r²SCAN run on Zn4YCa in Imm2, #44 finished: mass density = 5.37 g/cm³, energy relative to competing phases = 5 meV per atom, E_coh per atom = 2.40 eV per atom, DOS at EF = 0.55 per eV per atom
r²SCAN run on TiFeAs in P-62m finished: mass density = 7.12 g/cm³, energy relative to competing phases = 25 meV per atom, E_coh per atom = 4.75 eV per atom, DOS at EF = 0.48 per eV per atom
r²SCAN+rVV10 run on Sn2InSb in I-42d, #122 finished: mass density = 5.59 g/cm³, energy relative to competing phases = 114 meV per atom, E_coh per atom = 3.08 eV per atom, DOS at EF = 0.01 per eV per atom
r²SCAN run on defect chalcopyrite zinc selenogallate in I-4, #82 finished: mass density = 5.10 g/cm³, energy relative to competing phases = -27 meV per atom, E_coh per atom = 3.23 eV per atom; vs observed: density = 5.21 g/cm³ (defect chalcopyrite, structure type marked uncertain)
r²SCAN+rVV10 run on OsSbTe in P21/c, #14 finished: mass density = 10.88 g/cm³, energy relative to competing phases = -15 meV per atom, E_coh per atom = 4.77 eV per atom; vs observed: density = 10.96 g/cm³ (arsenopyrite type, 298 K, X-ray density)
r²SCAN run on ordered Zr0.75Ti0.25N in Cmmm, #65 finished: mass density = 6.84 g/cm³, energy relative to competing phases = 56 meV per atom, E_coh per atom = 7.01 eV per atom, DOS at EF = 0.36 per eV per atom
r²SCAN run on LuFe4Al8 in I4/mmm finished: mass density = 5.46 g/cm³, energy relative to competing phases = -30 meV per atom, E_coh per atom = 4.35 eV per atom, DOS at EF = 0.45 per eV per atom
r²SCAN run on Ta3Rb2Br9 in C2/m, #12 finished: mass density = 5.31 g/cm³, energy relative to competing phases = -20 meV per atom, E_coh per atom = 4.00 eV per atom
r²SCAN run on Al3VHf2 in R-3m, #166 finished: mass density = 7.80 g/cm³, energy relative to competing phases = -39 meV per atom, E_coh per atom = 5.18 eV per atom, DOS at EF = 0.26 per eV per atom
r²SCAN+U run on SrNi2As2O8 in I41cd, #110 finished: mass density = 5.27 g/cm³, energy relative to competing phases = -19 meV per atom
r²SCAN+rVV10 run on CuHg2AlSe4 in I-42m finished: mass density = 6.73 g/cm³, energy relative to competing phases = 21 meV per atom, E_coh per atom = 3.00 eV per atom
r²SCAN+rVV10 run on Nd4OS4Cl2 in Cmc21, #36 finished: mass density = 5.26 g/cm³, energy relative to competing phases = 23 meV per atom